Simulation summary

With r²SCAN, we obtain for the (0 1 0) surface plane of Ti$_4$N [No. 65] a work function of 3.87 eV.

Calculations on Hg2CdTe2Se [Imm2] with r²SCAN yield a net magnetic moment of 0.00 μB per atom.

Calculations on Cd$_2$Sn$_2$AsP$_3$ [No. 5] with r²SCAN yield a volume of 26.2 Å³ per atom.

With HSE06, we obtain for half-Heusler LiCdAs a bulk modulus in HSE06 of 52.4 GPa, a shear modulus in HSE06 of 34 GPa and a Young's modulus in HSE06 of 85 GPa.

Calculations on HfV$_2$H$_4$ [No. 88] with the RPA on formation and cohesion (on r2SCAN's orbitals) yield a formation energy by the RPA of -0.27 eV per atom.

With r²SCAN, we obtain for CaNi$_2$O$_4$ [No. 63] a formation energy of -1.68 eV per atom.

Calculations on Li$_2$Ca$_2$P$_6$O$_{18}$·8H$_2$O [No. 2] with r2SCAN+rVV10 yield a net magnetic moment of 0.00 μB per atom.

Calculations on CePtBi [F-43m] with r²SCAN yield a computed band gap of 0.13 eV.

Calculations on YIn(PO$_4$)$_2$ [No. 119] with r²SCAN yield a volume of 11.5 Å³ per atom.

Calculations on BiInS$_2$ [No. 11] with r2SCAN+rVV10 yield a formation energy of -0.56 eV per atom.

With PBE0, we obtain for Ba$_3$LaH$_8$ [No. 221] a net magnetic moment of 0.00 μB per atom.

Calculations on Ba$_3$FeSbO$_7$ [No. 63] with r2SCAN+U yield a formation energy of -2.54 eV per atom.

With r²SCAN, we obtain for the (1 0 1) surface plane of Li$_5$PS [No. 123] an ionization potential of 3.08 eV.

Calculations on RbBeAs [No. 194] with the relaxation of a second structure type (r2SCAN+rVV10) yield a computed change of the functional's gap to the half-Heusler form of -0.36 eV and a change of volume to the half-Heusler form of -1.5 %.

Calculations on Pr$_3$Co$_3$Ga [No. 63] with PBEsol (remark: 4f moments left out) yield a largest atomic moment of 0.70 μB, a magnetisation of 0.00 T, a size of the spin polarisation at Fermi level of 0.00 % and a lead of parallel spins over the best other order of -4 meV per magnetic atom.

With r2SCAN+rVV10, we obtain for LiHoPd6O8 [Pm-3] a volume of 11.7 Å³ per atom.